Calculated properties

We ran rev-vdW-DF2 on a Nb-for-Ta substitution (site 3 of 5) in Ta₅Ti₃C₈ (space group R3m) (dopant: Nb, 20%) and found that its density of states within about 0.4 eV of the Fermi level is 0.297 states/eV per atom.

We ran DFT (r2SCAN) on CoNiCu₂ (space group P3m1) and found that its density of states within about 0.4 eV of the Fermi level is 0.689 states/eV per atom, its spin polarisation near the Fermi level is -59.53 % and its largest spin moment on one atom is 1.975 μB.